Calculated properties

crystal & space group & case & theory & remark & result \\
\hline
freestanding Hf$_{0.5}$Zr$_{0.5}$O$_{2}$ membrane with (101) faces and 8 cation layers, derived from the polar oIII polymorph (Pca2_1) & - & [001] polar axis, layer-by-layer Hf/Zr ordering, biaxial strain ε = +1.5%, adsorbate-free & r2SCAN+rVV10 & not checked against measurements; it may have no barrier to the lower form; only metastable & mean cation q$_{Bader}$ (cation layer 1 from the +P face) 2.57 e; mean cation q$_{Bader}$ (cation layer 2 from the +P face) 2.65 e; mean cation q$_{Bader}$ (cation layer 3 from the +P face) 2.66 e; mean cation q$_{Bader}$ (cation layer 4 from the +P face) 2.67 e; mean cation q$_{Bader}$ (cation layer 5 from the +P face) 2.67 e; mean cation q$_{Bader}$ (cation layer 6 from the +P face) 2.68 e \\
gaseous TiOCl2 & - & name: dichlorooxotitanium & r2SCAN-D4//ωB97X-D3(BJ) & not checked against measurements & vertical ionisation energy (VIE) 11.15 eV; first adiabatic ionization energy 10.90 eV; VEA 2.14 eV; electron affinity E(optimized neutral) − E(optimized anion) 2.42 eV; vertical electron detachment energy of the anion 2.66 eV \\
Al(CH$_{3}$)$_{2}$Cl(ads) on Ru(0001) & - & - & detailed balance with unit sticking on r2SCAN+rVV10//rev-vdW-DF2 & the same calculation in rev-vdW-DF2 missed its lab check on binding energies; some starts fell apart, so it may be short-lived & log10 k$_{des}$ (s⁻¹) at 200 °C -6.3; log10 k$_{des}$ (s⁻¹) at 300 °C -2.1; log10 k$_{des}$ (s⁻¹) at 400 °C 0.9 \\
polar o-Hf$_{0.5}$Zr$_{0.5}$O$_{2}$ with 6.25% of the cations replaced by Ti & - & biaxially strained (-3%) (111) film, one Hf$_{15}$Zr$_{15}$Ti$_{2}$O$_{64}$ special quasi-random supercell, monodomain state, direction 1 the long axis and direction 3 the polar axis, with P measured from fluorite & DFT-LDA & not checked against measurements & substrate-clamped piezoelectric constant d$_{33}$,f in the out-of-plane direction -2.98 pm/V \\
zinc-blende GaP & F-43m & interstitial Cl & r2SCAN with HSE06 band edges & a lower state may be missing & (+/-) thermodynamic transition level above the valence band edge 1.62 eV; (+/-) thermodynamic transition level below the conduction band edge 0.64 eV \\
fluorinated alpha-Al$_{2}$O$_{3}$(0001), 15.3 F/nm² & - & reaction Al(acnac)2* + F* → Al vacancy + AlF(acnac)2(g) (acnac = 4-iminopent-2-en-2-olate) at a top Al atom (originally bonded to 3 O and 3 F), cell area 1.37 nm² & rev-vdW-DF2//r2SCAN+rVV10 & not checked against measurements; a state may be metastable; crowded by its periodic images & desorption energy of the etching product 1.99 eV \\
HF$_{2}$⁻ attack on a Si(GeH$_{3}$)$_{3}$-GeH$_{3}$ cluster representing SiGe with Si–Ge bond rupture in aqueous medium & - & 3 additional explicit water molecules, 1 M etchant, associative mechanism & ωB97M-V/SMD//B3LYP-D4 & this method missed its lab check; ωB97M-V's barriers for Ge and SiGe are far above those from measured etch rates & ΔG‡ at 25 °C (maximum rise in G from the reactants or any prior minimum) 98.6 kJ mol⁻¹; log10(k$_{Eyring}$/s⁻¹) per bond at 25 °C with 1 mol/L etchant -4.5; log10 of the dilute-limit bimolecular TST rate constant per bond in M⁻¹ s⁻¹ at 25 °C -4.5 \\
C14 Laves phase Os$_{2}$Lu & - & - & LAK & not checked against measurements & ρ₀λ product along a (constant mean free path approximation) 16.1 ×10⁻¹⁶ Ω m²; ρ₀λ product along c (constant mean free path approximation) 6.53 ×10⁻¹⁶ Ω m²; (ρ₀λ)_avg, average over transport directions, constant mean free path 10.8 ×10⁻¹⁶ Ω m² \\
gas-phase electron-impact dissociative ionization e + BHCl → BCl⁺ + H + 2e & - & - & PBE0-D3(BJ)//ωB97X-D3(BJ) & not checked against measurements & minimum energy thermochemically required for the reaction at 0 K 12.58 eV \\
Ru2Al3 & I4/mmm & Al on Ru's site & PBEsol + dilute-defect thermodynamics & not checked against measurements; uses lower magnetic states in which it wasn't relaxed & effective defect formation energy E$_{f}$,eff from the local Arrhenius slope of concentration at 300 °C, stoichiometric compound 1.84 eV; effective defect formation energy E$_{f}$,eff from the local Arrhenius slope of concentration at 300 °C, off-stoichiometric with 0.2 at.% excess Al 0.00 eV; effective defect formation energy E$_{f}$,eff from the local Arrhenius slope of concentration at 300 °C, off-stoichiometric with 0.2 at.% excess Ru 3.68 eV \\
interstitial O$_{2}$ in a-InGaZnO with In:Ga:Zn = 2:3:1 & - & charge 0, as a triplet O2 molecule, with O bonded to In at 2.56 Å, and O bonded to no metal & r2SCAN meta-GGA & a learned potential made the glass & d_O–O 1.211 Å; highest harmonic vibrational frequency of the defect atoms (host fixed) 1525 1/cm; average partial charge of that oxygen from Bader analysis -0.07 e \\
disordered RuO$_{2}$ adlayer on Ru(0001) with surface OH coverage of 3.8 per nm² (model of native RuOx on Ru) & - & reaction [C4H12NSi]* + Ru(tmm)(CO)3 → [C4H12NSi]Ru(tmm)(CO)2* + CO (Ru(tmm)(CO)3 = tricarbonyl(trimethylenemethane)ruthenium) at a full inhibitor layer of bis(dimethylamino)dimethylsilane (bound by SiMe2(NMe2)2 + H* → SiC4H12N* + C2H7N; 1.9 per nm²), less one molecule per cell,, 1.57 nm² surface unit cell, gas-phase pressure of 10 Pa & transition-state theory on optB88-vdW//r2SCAN+rVV10 & not checked against measurements; an unconfirmed saddle; its electronic state is in doubt; one patch of a glass that a learned potential made; the separated products may be too high; with estimated vibrations & log10 of net reaction events per site per second at 150 °C, disregarding competing reactions -13.6; log10 of net reaction events per site per second at 250 °C, disregarding competing reactions -11.2; log10 of net reaction events per site per second at 350 °C, disregarding competing reactions -9.6 \\
SiO2 on 4H-SiC(11-20) & - & Si atom (bonded to 1 O at 1.67 Å and 3 C at 1.81 to 1.92 Å; 1.8 Å from the defect's centre; 0.8 Å into the 4H-SiC from the interface) at a C dangling bond (backed by three Si) (charge -1; 0.8 Å into the 4H-SiC from the interface) in a stack & PBEsol ΔSCF on HSE06 geometries & atoms' shifts narrowly missed their lab check; one small model of the interface; the frozen core made Si's shifts 12% too large in test molecules & Si 2p BE shift (reference: mean peak position inside defect-free 4H-SiC) -0.39 eV; Si 2p ΔBE (initial-state part, ref. mean BE inside 4H-SiC without the defect) -0.68 eV; core-hole screening component of the silicon 2p XPS shift from the mean peak position inside the 4H-SiC without the defect 0.29 eV \\
gaseous CF3SO3H & - & name: trifluoromethanesulfonic acid & r2SCAN-D4//ωB97X-D3(BJ) & - & first adiabatic ionization energy 11.01 eV \\
GaSb & F$\bar{4}$3m & Fe_Ga at the (111) intrinsic stacking fault, q = 0 & r2SCAN meta-GGA & - & net atomic charge of Fe from Bader analysis, site nearest the fault plane 0.56 e; shortest interatomic distance from Fe at the site adjacent to the fault plane (closest site) 2.619 Å; Bader charge of Fe far from the fault 0.55 e; distance between Fe and its closest neighboring atom, far from the fault 2.619 Å; ΔV$_{rel}$ at a site remote from the fault plane -1.8 Å3 \\
H interstitial in 5:1:6 (In:Ga:Zn) amorphous In-Ga-Zn oxide & - & model 7 (162 atoms/cell), Fermi level at E$_{C}$, reservoir ½H$_{2}$ & DD-PBE0 & a learned potential made the glass; not checked against measurements & E$_{f}$ at the most stable site (q = +1) -0.95 eV; minimum formation energy across sites in the -1 charge state, excluding non-hydride configurations at -1 0.45 eV \\
Al on In's site with added H near the interface of amorphous Al2O3 on amorphous In3GaZn2O8 & - & 2.3 Å into the amorphous In3GaZn2O8 from interface 1 & TASK & one site in one model; shallow levels aren't counted & most stable charge state over the full E$_{F}$ range of the a-In$_{3}$GaZn$_{2}$O$_{8}$ bandgap 1 e \\
polar orthorhombic (Pca21) HfO2 with Be on 3.12% of the cation sites and compensating vacancies on 1.56% of the O sites & - & stress-free, one quasi-random Hf31BeO63 cell, uniform polarization reversal with oxygen crossing the cation planes, through Pbcm & DFT (PBEsol) & not checked against measurements & energy barrier for polarization reversal 167.0 meV per formula unit; ΔE between final and initial polarization states, E$_{final}$ − E$_{initial}$, with dopants kept on their original sites 12.9 meV per formula unit; spontaneous polarisation along c, taken as half the switched charge 70.1 μC/cm² \\
gaseous Co(CO)4⁻ & - & singlet, anion of: tetracarbonylcobalt & ωB97X-D3(BJ) & - & Hirshfeld partial charge on cobalt -0.20 e; Hirshfeld charge q(CO) of each carbonyl ligand -0.20 e \\
dissociative attachment process e + BFI$_{2}$ → F + BI$_{2}$⁻ in the gas phase & - & - & B2GP-PLYP-D3(BJ)//ωB97X-D3(BJ) & not checked against measurements & minimum energy thermochemically required for the reaction at 0 K 5.09 eV \\
amorphous InGaZnO$_{4}$ with a low mass density of 4.75 g cm⁻³ & - & O atom (bonded to 2 In and 2 Zn at 2.00 to 2.25 Å), melt-quench model no. 5, without defects & LAK on r2SCAN geometries & such values missed their lab check; a learned potential made the glass & C_Q (e²qQ/h) of ¹⁷O -1.76 MHz \\
gas-phase reaction GeMe3(NHEt) → GeMe3 + NHEt & - & - & a collision-limit estimate on PBE0-D3(BJ) & not checked against measurements & log10 of the upper limit to the high-pressure-limit rate constant (s⁻¹) at 200 °C -16.9; log10 of the upper limit to the high-pressure-limit rate constant (s⁻¹) at 300 °C -10.6; log10 of the upper limit to the high-pressure-limit rate constant (s⁻¹) at 400 °C -6.2 \\
bare RuAl(110) & - & O atom (bonded to C; one of 3 alike) of intact adsorbed Mo(CO)6, coverage 1.00 per nm² & r2SCAN ΔSCF on r2SCAN+rVV10 geometries & not checked against measurements; at best metastable, as a reacted form is lower & initial-state part of the O 1s shift (relative to O bonded to C in gaseous hexacarbonylmolybdenum, after adding the adsorbate-free surface's work function) -0.39 eV \\
the reaction CO2* → CO* + O* on Al/Ni-terminated NiAl(110) precovered with 4.3 CO per nm² & - & 0.94 nm² cell & rev-vdW-DF2 & not checked against measurements & Δ$_{r}$E for separately adsorbed species -0.89 eV \\
gaseous Ta(NtBu)H3 & - & - & PBE0-D3(BJ) & - & magnitude of the dipole moment 0.28 D; energy of the highest occupied molecular orbital -7.74 eV; theoretical H-L gap 5.94 eV; zero-point energy (ZPE) 383.9 kJ mol⁻¹; entropy at 298 K and standard pressure 390 J/(mol K); strongest infrared absorption peak, harmonic wavenumber 1825 1/cm \\
Si dangling bond (Si_2O≡Si•) near the interface of the HfO$_{2}$/SiO$_{2}$ stack with Si(001) (model 2) & - & 0.5 Å into the Si from interface 1, the upper (001) face of Si against SiO2, total charge +1, reaction: Si-H + H on an anion → bare Si + H2 & HISS & one path at one site in one model; the same calculation in HSE06 missed its lab check & transition-state energy relative to the isolated neutral dangling bond, gas-phase H$_{2}$ and a hole at the Si valence-band maximum 0.33 eV; E$_{FS}$ relative to isolated DB⁰ + H$_{2}$(g) + h⁺ at the Si VBM -0.45 eV \\
Cl⁻ formation from gaseous WO$_{2}$Cl$_{2}$ by electron-induced ion-pair dissociation, leaving WO$_{2}$Cl⁺ & - & - & PBE0-D3(BJ)//ωB97X-D3(BJ) & not checked against measurements & minimum energy thermochemically required for the reaction at 0 K 10.57 eV \\
zinc-blende ZnSe & F$\bar{4}$3m & interstitial H (H$_{i}$), most stable configuration of each charge state & r2SCAN meta-GGA & not checked against measurements & algebraically smallest eigenvalue of P$_{ij}$, the elastic dipole tensor, in the +1 charge state with E$_{F}$ at the valence-band edge (positive if the crystal expands) 5.4 eV; intermediate principal value of the force dipole tensor (elastic dipole, positive for dilation of the crystal) in the +1 charge state, E$_{F}$ at the valence band top 5.4 eV; P$_{1}$ in the +1 charge state for E$_{F}$ = E$_{v}$ (elastic dipole principal values ordered P$_{1}$ ≥ P$_{2}$ ≥ P$_{3}$, positive for dilatation of the crystal) 7.8 eV \\
gas-phase dissociative electron attachment e⁻ + Mn(MeCp)(CO)2 → Mn(CO)2⁻ + MeCp & - & - & ωB97M-V//ωB97X-D3(BJ) & not checked against measurements; a ground state's spin is unsure; spin-contaminated & minimum energy thermochemically required for the reaction at 0 K 3.00 eV \\
2H-WSe$_{2}$ & - & substitutional Ni impurity at the W site (NiW) & G0W0@r2SCAN + r2SCAN+rVV10 relaxation energies & less sure for a partly filled d or f shell; a charge may not be stable; not converged with the cell's size; not checked against measurements & (-/2-) thermodynamic transition level above the valence band edge 1.35 eV \\
amorphous indium gallium oxide with an atomic In:Ga ratio of 3:1 & - & O atom (neighbours Ga at 1.86 Å (which has 3 O), In at 2.21 Å (6 O), In at 2.27 Å (5 O); 3.04 Å from the defect) at an O vacancy (charge +1; the missing O was bonded to 2 In and 1 Ga; nearest metals Ga at 1.8 Å, In at 2.5 Å, In at 2.6 Å, Ga at 2.9 Å and In at 3.6 Å) & r2SCAN meta-GGA & a learned potential made the glass; it may ionize in a larger cell; this form is never the stable one in HSE06 & atomic s spin population ρ$_{s}$ in the PAW sphere 0.005 electrons; p-electron spin moment of the atom within its PAW sphere 0.057 electrons \\
reaction of adsorbed AlH₃Br with adsorbed WBr₄ to form adsorbed WHBr₄ and AlH₂Br on W(110) & - & - & harmonic transition-state theory on optB88-vdW//rev-vdW-DF2 & the same calculation in rev-vdW-DF2 missed its lab check on barriers; the path may rise further; only an estimate, as no saddle converged; a reactant or product has no intact minimum & lg(k$_{f}$/s⁻¹) at 200 °C, site-normalised, unit coverages 5.6; lg(k$_{f}$/s⁻¹) at 300 °C, site-normalised, unit coverages 6.8; lg(k$_{f}$/s⁻¹) at 400 °C, site-normalised, unit coverages 7.6 \\